Computed values

Compound  Space group  System  Functional  Result
2H-CuInO2  -  carbon incorporated on the oxygen sublattice (CO)  r2SCAN with HSE06 band edges  acceptor level (0/1−) above Ev 1.28 eV; acceptor level (0/1−) below Ec 0.40 eV
SrCo4O8  C2/m  (100) surface, ending in 2 O over SrCo2 and, on the other side, ending in 2 O over 2 Co  r2SCAN+U  mean E_surf 1.16 J/m^2; occupied surface-state level above the bulk VBM 0.38 eV; depth of empty surface states below the conduction band minimum 0.65 eV; mean direction-averaged surface stress (tensile positive) 1.2 N/m
NiPt3(101) surface  I4/mmm  terminated by a half-occupied layer of Ni, with Pt beneath  DFT (r2SCAN)  displacement of surface nickel atoms away from the middle of the slab -0.30 angstrom
cubic Y2O3  Ia-3  F on O's site next to a vacancy of Y  DFT (r2SCAN)  ΔE relative to the closest pair (lowest found, q = -2, d = 4.19 Å) 0.78 eV; ΔE relative to the closest pair (lowest found, q = -2, d = 4.33 Å) 0.61 eV; ΔE relative to the closest pair (lowest found, q = -2, d = 4.72 Å) 0.62 eV